Simulation summary

Q: What does PET-OMAD-S (machine-learned potential) give for Cs2SeO3 [P321]?
A: The min. optical phonon freq. at Γ (imag. as negative) is -34.06 1/cm.

Q: What does DFT (r2SCAN) give for Li$_2$CdSiSe$_2$Te$_2$ [Fmm2]?
A: The min. optical phonon freq. at Γ (imag. as negative) is 44.13 1/cm.

Task: estimate the PET-OMat-S (machine-learned potential) result for Zr$_5$TaSiC$_3$ [P3m1].
Answer: min. optical phonon freq. at Γ (imag. as negative) -51.61 1/cm

Q: What does MACE-MPA-0 (machine-learned potential) give for VMnNi$_2$ [I4/mmm]?
A: The min. optical phonon freq. at Γ (imag. as negative) is 163.3 1/cm.